First-principles data

According to DFT (PBEsol), Cs2AuMnBr6 [I4/mmm] has a compression modulus of 15 GPa. According to PET-MAD-S 1.6 (machine-learned potential), Y4Al3Zn3 [Amm2] has a compression modulus of 60 GPa.